Calculated properties

| Crystal | Space group | Case | Method | Formation enthalpy [eV atom⁻¹] |
|---|---|---|---|---|
| VMo9 | P4/m | - | r2SCAN | -0.05 |
| MnCr5O16 | P-1 | - | r2SCAN+U | -1.63 |
| Fr2TeAt6 | P63mc | - | r2SCAN+rVV10 | -0.76 |
| K4(CO3)(O2) | P21 | - | PBEsol | -1.50 |
| La2Co17 | R-3m | - | r2SCAN | 0.01 |
| Li5La6O6I13 | Cm | - | r2SCAN | -2.27 |
| ThIrAs | F-43m | - | PBE | -0.86 |
| La2TeCl2 | R-3m | - | r2SCAN+rVV10 | -2.19 |
| Sc(CN2)Cl | Pmma | - | r2SCAN | -1.24 |
| RbKGe2Cl6 | R3 | - | r2SCAN+rVV10 | -1.52 |
| Rb2AgTaS4 | Fddd | - | PBE | -1.07 |
| Li8SiO6 | P63cm | - | r2SCAN | -2.33 |
| Na8Sr3MgNi4F24 | P1 | - | r2SCAN+U | -3.12 |
| YAlF6 | P4122 | - | PBE0 | -4.00 |
| LiCoGe | P63/mmc | no spin | r2SCAN | -0.10 |
| MnPa2O6 | C2/c | - | PBE+U | -3.56 |